Computed values

With scalar-relativistic r2SCAN, we obtain for an isolated pair of neutral Na and Nb atoms (lowest electronic state found, classical scattering by the repulsive part of the potential, Na striking Nb at rest, by laboratory energy) (remark: not checked against measurements) a nuclear stopping cross section (at 125 eV) of 137 eV Å², a nuclear stopping cross section (at 374 eV) of 227 eV Å², a nuclear stopping cross section (at 1247 eV) of 377 eV Å² and a nuclear stopping cross section (at 3742 eV) of 525 eV Å².
Calculations on the vanadium–cobalt neutral-atom pair in isolation (lowest-lying state found, classical elastic scattering, repulsive part of the interaction, V initially at rest, vs. Co lab kinetic energy) with scalar-relativistic r2SCAN (remark: not checked against measurements) yield a nuclear stopping cross section (at 216 eV) of 308 eV Å², a nuclear stopping cross section (at 647 eV) of 582 eV Å², a nuclear stopping cross section (at 2157 eV) of 1070 eV Å² and a nuclear stopping cross section (at 6471 eV) of 1670 eV Å².
With scalar-relativistic r2SCAN, we obtain for the aluminum–antimony neutral-atom pair in isolation (lowest-lying state found, classical elastic scattering, repulsive part of the interaction, Al initially at rest, vs. Sb lab kinetic energy) (remark: not checked against measurements) a nuclear stopping cross section (at 551 eV) of 633 eV Å², a nuclear stopping cross section (at 1654 eV) of 1140 eV Å² and a nuclear stopping cross section (at 5513 eV) of 1960 eV Å².
Calculations on the bromine–lanthanum neutral-atom pair in isolation (lowest-lying state found, classical elastic scattering, repulsive part of the interaction, Br initially at rest, vs. La lab kinetic energy) with scalar-relativistic r2SCAN (remark: not checked against measurements) yield a nuclear stopping cross section (at 274 eV) of 706 eV Å², a nuclear stopping cross section (at 822 eV) of 1290 eV Å², a nuclear stopping cross section (at 2738 eV) of 2310 eV Å² and a nuclear stopping cross section (at 8215 eV) of 3660 eV Å².